compound  space group  theory  remark  result
SrCuAs  P63/mmc  the RPA on formation and cohesion (on PBEsol's orbitals)  from grey As  formation energy from exact exchange plus RPA correlation (EXX+RPA) -0.92 eV atom⁻¹
hexagonal GaNi3Sc3Si2  P-62m, no. 189  r2SCAN meta-GGA  -  ΔE_f -0.77 eV atom⁻¹
hexagonal Co2Fe3Lu  P6/mmm, no. 191  DFT (PBE)  -  net magnetization 1.67 μB/atom
orthorhombic Ni4FeCe  Cmmm, no. 65  r2SCAN meta-GGA  -  cell volume per atom 13.9 Å3/atom
cubic TlPt4Gd  F-43m, no. 216  r2SCAN meta-GGA  the magnetic order is undecided  net magnetization 0.00 μB/atom
rhombohedral Cd4KSb3  R-3m, no. 166  HSE06 hybrid DFT  -  calculated minimum direct band gap 0.06 eV
Li2ZnGeO4  Pmn21  r2SCAN meta-GGA  -  ρ_calc 4.19 g/cc; energy relative to competing phases -34 meV/atom; energy of cohesion 4.53 eV atom⁻¹
cubic Ti2CoS4  Fd-3m, no. 227  DFT (PBEsol)  -  ΔE_f -1.16 eV atom⁻¹